Simulation summary

Q: What does r2SCAN+U give for Ba6Cm2Mo3O18 (10-4) (space group #2) (remark: with the H2O split)?
A: The adsorption energy of H2O is -2.09 eV.

Task: estimate the DFT-r2SCAN result for CeHfO16Th6 (111) (space group #216) (remark: with the H2O split).
Answer: adsorption energy of H2O -1.12 eV

Task: estimate the r2SCAN+U result for Ba4Mg2MnMo2O18Sr2Ti (301) (space group #71) (remark: with the H2O split).
Answer: adsorption energy of H2O -2.84 eV

Q: What does DFT-r2SCAN give for O3SbY (100) (space group #14) (remark: with the H2O split)?
A: The adsorption energy of H2O is -0.16 eV.

Task: estimate the DFT-r2SCAN result for CeHf7O16 (010) (space group #1) (remark: with the H2O split).
Answer: adsorption energy of H2O -1.70 eV

Task: estimate the DFT-r2SCAN result for the (010) surface of KMnS2 (space group P-1).
Answer: adsorption energy of H2O -0.77 eV

Task: estimate the DFT-r2SCAN result for O7Pb2Si2Zn (001) (space group #70).
Answer: adsorption energy of H2O -0.77 eV

Q: What does DFT-r2SCAN give for the (100) surface of raspite (O4PbW) (space group #14)?
A: The adsorption energy of H2O is -0.66 eV.

Task: estimate the DFT-r2SCAN result for the (001) surface of Pb4ZnBeSi4O14 (space group P-4).
Answer: adsorption energy of H2O -0.64 eV